Computed values

Within DD-RSH-CAM, the point defect Re(Ti) in cubic strontium titanium trioxide (remark: this charge state isn't settled) is found to have a distance from the Re atom to its nearest neighbour, O (charge +3) of 1.85 Å, a displacement of the Re atom from the lattice site (charge +3) of 0.00 Å, a distance from the Re atom to its nearest neighbour, O (charge +2) of 1.83 Å, a displacement of the Re atom from the lattice site (charge +2) of 0.00 Å, a distance from the Re atom to its nearest neighbour, O (charge +1) of 1.92 Å and a displacement of the Re atom from the lattice site (charge +1) of 0.00 Å.
Within DD-RSH-CAM, the point defect Re(Zr) in hafnium zirconate (Cmmm) is found to have a distance from the Re atom to its nearest neighbour, O (charge -3) of 2.08 Å and a displacement of the Re atom from the lattice site (charge -3) of 0.26 Å.